Calculated properties

When the (100) surface of KCaBrI2 (P21/m) (17.5 Å film) is calculated with BLYP, the electron affinity is 2.22 eV.

We ran HISS on YMg7C8N16 (C2/m) (middle pair) (remark: doubtful) and found that its calculated widest gap near the Fermi level is 2.574 eV.

We ran r2SCAN+SOC on a neutral Cu-on-Pd antisite (Cu_Pd) (next to 6 Cu, 3 In and 3 Pd) in Pd₄Cu₃In₂ (#12) (calculated in a cell of 36 atoms) and found that its density of states within about 0.4 eV of the Fermi level is 0.332 states/eV per atom.

We ran BEEF-vdW on the (100) surface of BaZn3Ga (I4mm) (9.0 Å film) and found that its work function is 3.58 eV.